Calculated properties

wurtzite ZnO doped with 25% Ca on the cation sites, fully relaxed Zn36Ca12O48 supercell, one special quasi-random structure
functional: r2SCAN+rVV10
volume per cation site: 25.58 Å³
c/a ratio: 1.543
mean internal parameter u: 0.3942

am-InGaZnO4, Zn atom (neighbours O at 1.89, 2.00, 2.01 and 2.14 Å; nearest metal Zn at 3.10 Å), non-defective cell, melt-quench realization 6
functional: r2SCAN ΔSCF
remark: not checked against measurements; a learned potential made the glass
core-level Zn 2p binding-energy shift (relative to its element's mean in the defect-free film): -0.29 eV

Pd2Sb (space group Cmc21), r2SCAN structure, axes a < c < b
functional: r2SCAN
product ρλ of resistivity and mean free path (constant mean free path, along a): 25.5 ×10⁻¹⁶ Ω m²
product ρλ of resistivity and mean free path (constant mean free path, along b): 28.0 ×10⁻¹⁶ Ω m²
product ρλ of resistivity and mean free path (constant mean free path, along c): 30.2 ×10⁻¹⁶ Ω m²
product ρλ of resistivity and mean free path (constant mean free path, from the conductivity's mean over directions): 27.8 ×10⁻¹⁶ Ω m²

L12 Pt3In, structure optimized with r2SCAN
functional: r2SCAN
mean Fermi velocity: 4.93 ×10⁵ m/s

amorphous SiO2 with 4.1 OH per nm², reaction O-H* + Ru(EtCp)2 → O-Ru(EtCp)* + EtCpH (Ru(EtCp)2 = bis(ethylcyclopentadienyl)ruthenium) at a full inhibitor layer of methanesulfonic acid (bound by MeSO3H + OH* → CH3SO3* + H2O; 3.4 per nm²), 1.45 nm² cell
functional: rev-vdW-DF2//r2SCAN+rVV10
remark: not checked against measurements; a spectator ligand has slipped on or left its metal; one patch of a glass that a learned potential made; the slab has a lower form
transition-state energy (relative to the separated reactants): 2.80 eV
activation barrier (from the adsorbed state): 3.49 eV
reaction energy (from the separated reactants to the adsorbed products): 2.93 eV

Ru(CH3)_ads → Ru_ads + CH3_ads on ruthenium (0001)
functional: harmonic transition-state theory on rev-vdW-DF2
remark: this method missed its lab check on barriers
log10 of the forward rate constant in s⁻¹ (200 °C): 6.4
log10 of the forward rate constant in s⁻¹ (300 °C): 7.3
log10 of the forward rate constant in s⁻¹ (400 °C): 8.0
log10 of the backward rate constant in s⁻¹ (300 °C, per site at unit coverages): 7.6

gaseous ZnCl2(NMe3), name: dichloro(trimethylamine)zinc
functional: ωB97M-V without VV10//ωB97X-D3(BJ)
dipole moment: 6.49 D

CHNH* → CNH* + H* on the Si-terminated C54-TiSi2(111) surface
functional: rev-vdW-DF2
remark: not checked against measurements; the surface itself rearranges
reaction energy (each species adsorbed separately): 0.82 eV

baddeleyite (ZrO2), Hg_Zr center, total magnetic moment 0 μB for q = 0 and 1 μB for q = -1, metastable configuration at q = 0
functional: HISS
remark: a lower electronic state was found; one charge is never the lowest (negative U); such values missed their lab check
relaxation energy (charge 0, from the geometry of charge -1): 1.86 eV
Huang Rhys factor (charge 0, from the geometry of charge -1): 52
effective phonon energy (charge 0, along the 0/-1 configuration coordinate): 32 meV
relaxation energy (charge -1, from the geometry of charge 0): 1.43 eV
Huang Rhys factor (charge -1, from the geometry of charge 0): 57
effective phonon energy (charge -1, along the 0/-1 configuration coordinate): 22 meV

α-In2Se3-type monolayer of Ga2Se3 at the transition state of uniform reversal with its dipole like the polar form's, the polar form is taken with its fourfold metal below and sixfold above, in an applied vertical field D/ε0, positive upward, atoms held fixed
functional: LDA
remark: not checked against measurements
energy relative to its polar form at -2 V/nm: 106.76 meV per 5-atom cell
energy relative to its polar form at -1 V/nm: 99.80 meV per 5-atom cell
energy relative to its polar form at -0.4 V/nm: 95.61 meV per 5-atom cell
energy relative to its polar form at 0 V/nm: 92.82 meV per 5-atom cell
energy relative to its polar form at 0.4 V/nm: 90.01 meV per 5-atom cell
energy relative to its polar form at 1 V/nm: 85.81 meV per 5-atom cell

gas-phase ion-pair formation e⁻ + InMeI → InMe⁺ + I⁻ + e⁻
functional: ωB97M-V//ωB97X-D3(BJ)
remark: not checked against measurements
thermochemical threshold energy at 0 K: 6.07 eV

GaAs, As_Ga center, charge +1, spin 1/2, about Td symmetry, nucleus: Ga with 4 As at 2.45 to 2.46 Å, 6.18 Å from the atom with the most spin, mean of 12 alike
functional: PBEsol on HSE06 geometries
remark: the isotropic part lacks core polarization
isotropic ⁶⁹Ga hyperfine coupling a: -0.06 MHz
axial ⁶⁹Ga hyperfine coupling b (A∥ = a + 2b): -0.05 MHz

gas-phase reaction Hf(NEtMe)4 + HF → HfF(NEtMe)3 + HNEtMe
functional: PBE0-D3(BJ)
remark: not checked against measurements; the reactants first form a complex; a lower saddle may have been missed; the barrier from the reactants' complex may be much higher
activation enthalpy at 298 K (one step, from separated reactants): -52.0 kJ/mol
activation entropy at 298 K and 1 bar (one step, from separated reactants): -156 J/(mol K)

non-crystalline In-Ga oxide of metal composition In:Ga = 3:1, O atom (bonded to 2 In and 1 Ga; 3.67 Å from the defect) at interstitial H (charge -1; as a hydroxyl; nearest metals Ga at 2.4 Å, Ga at 2.5 Å, In at 2.7 Å, Ga at 2.8 Å and In at 3.0 Å)
functional: r2SCAN
remark: not checked against measurements; a learned potential made the glass; it may ionize in a larger cell; metals trap two of the electrons, and in HSE06 such forms are almost never as stable as charge +1; includes a lasting rearrangement of the glass; without the cell's charged background, about 0.2 eV higher per unit of positive charge; with the core hole its sign may differ
initial-state O 1s binding-energy shift (relative to its element's mean in the defect-free film): -0.19 eV
initial-state O 1s binding-energy shift (relative to the same atom without the defect): 0.17 eV

Mo, S_Mo center
functional: r2SCAN
remark: the same calculation in PBEsol missed its lab check
lowest principal value of the elastic dipole (positive if it expands the crystal): -5.4 eV
middle principal value of the elastic dipole (positive if it expands the crystal): -5.0 eV
highest principal value of the elastic dipole (positive if it expands the crystal): -5.0 eV

the aqueous reaction H6F2O4Si4 (SMILES F[Si]1(F)O[SiH2]O[SiH2]O[SiH2]O1) + H2O → SiF2(OH)(OSiH2OSiH2OSiH2OH), undissociated molecules at 1 mol/L in pure water, no explicit solvent
functional: LC-ωPBE-D3(BJ)/SMD//B3LYP-D4
remark: checked against only a few measurements
Gibbs energy of reaction at 25 °C: 27.9 kJ/mol